{"compound": "a single Mo adatom at a B step (with a triangular microfacet) of Rh(111)", "method": "DFT (PBEsol)", "remark": "the same calculation in r2SCAN+rVV10 missed its lab check on metal adatoms; the adatom is metastable, as it's lower once it enters or rearranges the surface", "adsorption energy at the step's foot, from the free atom (negative if bound) [eV]": -6.625}
{"compound": "Ir/Ru(0001) (single adatom, B step, triangular microfacet)", "method": "RPBE", "remark": "the same calculation in r2SCAN+rVV10 missed its lab check on metal adatoms", "adsorption energy at the step's foot, from the free atom (negative if bound) [eV]": -6.008}
{"compound": "Ag/Cu(111) (single adatom, B step, triangular microfacet)", "method": "DFT (PBEsol)", "remark": "the same calculation in r2SCAN+rVV10 missed its lab check on metal adatoms", "adsorption energy at the step's foot, from the free atom (negative if bound) [eV]": -3.181}
{"compound": "single Ir adatom at an A-type step on Ir(111) with 50% Mn in the edge row, at every other site", "method": "r2SCAN+rVV10", "remark": "this method missed its lab check on metal adatoms; the adatom is metastable, as it's lower once it enters or rearranges the surface; the added element's arrangement is assumed", "adsorption energy at the step's foot, from the free atom (negative if bound) [eV]": -7.019}